alpha-YSF (P4/nmm): calculated and measured properties

Density: calculated: optB86b-vdW 4.82 g/cm³; DFT (PBEsol) 4.923 g/cm³; DFT (PBE) 4.72 g/cm³; r2SCAN+rVV10 4.83 g/cm³; HSE06 hybrid DFT 4.8 g/cm³; r2SCAN meta-GGA 4.78 g/cm³ | lab: 4.79 g/cm³ (tetragonal PbFCl type, X-ray density)
Lattice constant a: calculated: r2SCAN meta-GGA 3.777 Å; HSE06 hybrid DFT 3.769 Å; DFT (PBEsol) 3.734 Å | lab: 3.77 Å (α (PbFCl type), X-ray powder diffraction)
Lattice constant c: calculated: r2SCAN meta-GGA 6.82 Å; DFT (PBEsol) 6.772 Å; HSE06 hybrid DFT 6.818 Å | lab: 6.8 Å (α (PbFCl type), X-ray powder diffraction)